Calculated properties

DFT-HSE06 gives As vacancy close to the GaAs(110)/HfO₂ interface (0.9 Å into the GaAs from interface 1, the upper (110) face of GaAs against HfO2, at a site bonded to 3 Ga + 1 Hf, Fermi level at the VBM of GaAs, against grey As) (remark: one site in one model; not checked against measurements) a defect formation energy E_f for q = +3 of 1.98 eV and a defect formation energy E_f for q = +2 of 2.27 eV.

r2SCAN+rVV10//rev-vdW-DF2 predicts that formation of solid TiSi₂ from gaseous Ti(N(CH₃)₂)4 and 2 SiHCl₃ with 4 HCN, 4 CH₄ and 6 HCl as gaseous by-products (remark: this method missed its lab check, putting depositions too far uphill) has an electronic reaction energy ΔE_r of 10.70 eV, a Δ_rG at 200 °C, p_i = 1 bar for every gas of 2.36 eV, a Δ_rG at 300 °C, p_i = 1 bar for every gas of 0.84 eV and a Δ_rG at 400 °C, p_i = 1 bar for every gas of -0.68 eV.

HSE06-D3(BJ) predicts that the band of the Si-O stretch of OH bonded to Si (mixed with the motion of the slab's own bonds; the lower in wavenumber of 2 such; 3 modes per cell) on OH-terminated amorphous SiO₂ (4.1 OH nm⁻²) (1.5 nm² per periodic cell) (remark: not checked against measurements; one small patch, and a learned potential made the glass) has an infrared intensity per cell for polarization perpendicular to the surface of 63 km/mol.

DFT-PBEsol predicts that wurtzite-type BeO (stress-free, uniform polarization reversal through the layered hexagonal structure) has a spontaneous polarisation along c, taken as half the switched charge of 123.8 μC/cm².

r2SCAN on r2SCAN+rVV10 geometries predicts that an isolated slab with 8 metal-atom layers built from bulk ferroelectric Pca21 HfO₂ in the (011) orientation (P ∥ c, 4 H₂O(ads) per face and 1 H⁺ transferred (+ face → − face) per 37 Å² cell) (remark: not checked against measurements; the bare film is only metastable) has an E_ads(H₂O) per cell vs. the bare slab (negative = favourable) of -10.919 eV.

ωB97M-V//ωB97X-D3(BJ) predicts that the gas-phase ion-pair formation e⁻ + Nb(NMe2)2 → Nb(NMe2)⁻ + NMe2⁺ (rearranged) + e⁻ (remark: not checked against measurements) has a minimum energy thermochemically required for the reaction at 0 K of 8.70 eV.

DFT-r2SCAN predicts that an O atom (bonded to 2 In and 2 Ga; to 1 In and 2 Ga without the defect; 3.08 Å from the defect) at an O vacancy holding one H (charge +1; as H on metal; the missing O was bonded to 2 Ga and 1 Zn; nearest metals Ga at 1.7 Å, Zn at 2.2 Å, Ga at 2.2 Å, Zn at 2.8 Å and Ga at 3.2 Å) in a-In–Ga–Zn–O with cation ratio In:Ga:Zn = 2:3:1 (remark: not checked against measurements; a learned potential made the glass; includes a lasting rearrangement of the glass; without the cell's charged background, about 0.2 eV higher per unit of positive charge; with the core hole its sign may differ) has an initial-state O 1s binding energy relative to the average for oxygen in the defect-free film of 0.36 eV and a change in the atom's initial-state O 1s binding energy on introducing the defect of 0.29 eV.

RPBE on r2SCAN geometries predicts that Zn on Ta's site in TaN [P-6m2] (rich limits set by the pure elements or spontaneous vacancies, ignoring other compounds) (remark: not checked against measurements) has a solution energy of Zn under Ta-rich conditions, relative to bulk Zn of 3.83 eV and a solution energy of Zn under N-rich conditions, relative to bulk Zn of 1.94 eV.

DFT-r2SCAN predicts that a Ga atom (bonded to 4 O; 3.48 Å from the defect) at an O vacancy holding one H (charge -1; as H on metal; the missing O was bonded to 1 In, 2 Ga and 1 Zn; nearest metals Ga at 1.8 Å, In at 1.9 Å, Ga at 2.3 Å, Zn at 2.3 Å and Ga at 3.5 Å) in a-In–Ga–Zn–O with cation ratio In:Ga:Zn = 3:2:1 (remark: such values missed their lab check; a learned potential made the glass; metals trap two of the electrons, and in HSE06 such forms are almost never as stable as charge +1) has a ⁷¹Ga C_Q of -11.5 MHz and a quadrupolar asymmetry of 0.84.

CCSD(T)//ωB97X-D3(BJ) gives the H₂O⁺ + SnF₄ + 2e⁻ fragmentation channel of gas-phase SnF₄(OH₂) under electron impact (remark: not checked against measurements) a minimum energy thermochemically required for the reaction at 0 K of 13.23 eV.

DD-PBE0 on HSE06 geometries predicts that the complex formed by a substitutional zinc impurity and a cobalt interstitial (Zn_Si–Coᵢ) in Si (charge 0, spin 1/2, about Cs symmetry, nucleus: Si with 4 Si at 2.36 to 2.39 Å and 1 Co at 2.84 Å, 2.84 Å from the atom with the most spin) (remark: the ground state is unsure; may be spin-contaminated) has a local spin population from Voronoi analysis of 0.001 electrons.

r2SCAN+rVV10 gives an interfacial Si dangling bond with two Si and one Ge neighbours at SiO₂ on Si₀.₅Ge₀.₅(001) coherently strained to Si (0.8 Å into the Si0.5Ge0.5 from interface 2, total charge 0, reaction: Si• + HCl → Si-Cl + H) (remark: one path at one site in one model; not checked against measurements) a ΔE of reaction, isolated reactants to isolated products of 0.92 eV.

RPBE gives Ta self-diffusion along the Σ3 (112)[1-10] symmetric tilt grain boundary in bcc Ta (remark: the same calculation in r2SCAN missed its lab check) a VFE of Ta of 2.52 eV and a formation energy of the Ta self-interstitial atom (SIA) of 3.86 eV.

RPBE gives an ordered alloy with Ti on 1 of 16 Mo sites in Mo [Im-3m] (neutral Mo15Ti cell of symmetry Pm-3m, in tension along [100], other stresses relaxed) (remark: not checked against measurements; earlier instabilities weren't tested) an ideal tensile strength (first maximum of the true stress) of 27.3 GPa and an engineering tensile strain at peak stress of 13.9 %.

DFT-r2SCAN gives interstitial F at the coincidence interface of B20 CoSi(001) with bcc Ta(110) (most stable site, one solute atom per 1.15 nm², matched at 6:15 surface cells, rotated by 1°, Ta strained by 2.7% and -3.2%) (remark: an idealized interface, with no sites tried inside the Ta; r2SCAN probably overstates its magnetism; may not be fully relaxed; the host has moments that may be an artifact; the interface was relaxed in a higher electronic state) a closest F-Ta separation at the solute atom of 2.09 Å, a Bader charge of solute F of -0.86 e, a Hirshfeld magnetic moment of the F solute of 0.00 μ_B and an atomic volume of the F solute (Voronoi) of 12.5 Å^3.

DFT-r2SCAN predicts that the complex formed by a carbon substitutional on sulfur and a sulfur vacancy (C_S–V_S) in 2H-WS₂ [#194] (2H polytype, at the measured lattice, charge 0, C3v symmetry, atom: the defect's C, with 3 W as neighbours) has a largest eigenvalue of the on-site force-constant matrix (all other atoms held fixed) of 26.3 eV/Å², a self-force constant along the middle principal axis with the rest of the lattice frozen of 26.1 eV/Å² and a self-force constant along the softest principal axis with the rest of the lattice frozen of 12.2 eV/Å².

DFT-r2SCAN predicts that an adatom of zirconium on the C49 ZrSi₂(130) surface whose outermost layer is silicon (unreconstructed surface, lowest-energy termination) (remark: not checked against measurements; its lowest form is Si vacancy plus Si adatom plus Zr adatom; may depend on the cell's size; uses lower magnetic states in which it wasn't relaxed; this ideal face wouldn't be stable in equilibrium) has a 300 °C effective formation energy referred to the bulk crystal at stoichiometry of 1.68 eV.

RPBE//rev-vdW-DF2 predicts that Cu(C₂H₄) adsorbed on Al/Cu-terminated η2-CuAl(001) (axes b < c < a) (remark: the same calculation in rev-vdW-DF2 missed its lab check) has a formation energy, ΔE_form, using solid Cu, CH₄ gas and H₂ gas as references of 2.28 eV.

rev-vdW-DF2 gives Ir(acac)(CO)₂(ads) → Ir(acac)(CO)(ads) + CO(ads) on Ir(211) at a precoverage of 4.4 Al nm⁻² (1.82 nm² cell, acac: acetylacetonate) (remark: this method missed its lab check on clean surfaces' barriers; an adsorbed state may be short-lived; only an estimate, as no saddle converged) an energy barrier for the surface reaction from the adsorbed initial state of 0.96 eV.

DFT-HSE06 predicts that a Ga atom (bonded to 1 O at 1.91 Å, 2 N at 1.92 to 1.93 Å and 1 F at 1.95 Å; bonded to the added F; 0.6 Å into the GaN from the interface at the Ga face (0001) of GaN) at an N vacancy with added F (charge 0; 0.4 Å into the GaN from the interface at the Ga face (0001) of GaN) in a stack of Al₂O₃ film on the GaN(0001) substrate (remark: one small model of the interface; the glass has partly ordered) has an IAO-derived net atomic charge q(Ga) in the ground state of 1.02 e.

LC-ωPBE-D3(BJ)/SMD//B3LYP-D4 gives the aqueous cleavage of the V-O bond of VO(OH)2-OVO(OH)2 (a cluster model of V2O5) by acid hydrolysis with H3O⁺ (3 further explicit waters, etchant at 1 mol/L, hydrolysis) (remark: this method missed its lab check; includes the metal's uptake of water; the metal may hold too few waters; forms with a further bridge, which can be much lower, were left out) a relative Gibbs energy of the pre-reactive complex (25 °C, separated reactants as zero) of 48.0 kJ/mol.

PBEsol on r2SCAN geometries gives a chromium substitutional on titanium (Cr_Ti) in TiSi [#62] (remark: not checked against measurements) a solution energy of Cr relative to bulk Cr and bulk Ti of 1.85 eV.

RPBE on rescaled PBEsol geometries predicts that brittle cleavage along a (0001) sheet of Cr solutes occupying Co lattice sites in Co [#194] (1 Cr per 4 primitive in-plane unit cells (planar density 4.78 × 10¹⁴ cm⁻²), electrically neutral cell, fracture plane between layers initially 1.98 Å apart) (remark: the same calculation in PBEsol missed its lab check) has a change in relaxed work of separation per Cr atom (bulk-to-surface segregation energy, negative if embrittling) of 0.07 eV and a relative change in relaxed work of separation with respect to the pure crystal of 1.4 %.

r2SCAN + transition-state theory with a kT/h prefactor predicts that a Ga dangling bond back-bonded to three As atoms near the Al₂O₃/In₀.₅Ga₀.₅As(110) interface (1.2 Å into the In0.5Ga0.5As from interface 1, the upper (110) face of In0.5Ga0.5As against Al2O3, total charge 0, reaction: Ga• + H2O → Ga-OH + H) (remark: one path at one site in one model; the released atom ends up bonded, not free; a carrier stays in the bands, so the reacting atoms have another charge; not checked against measurements) has a log10(k_rev/s⁻¹) with zero-point energy correction at 125 °C of 0.3 and a log10(k_rev/s⁻¹) with zero-point energy correction at 400 °C of 5.7.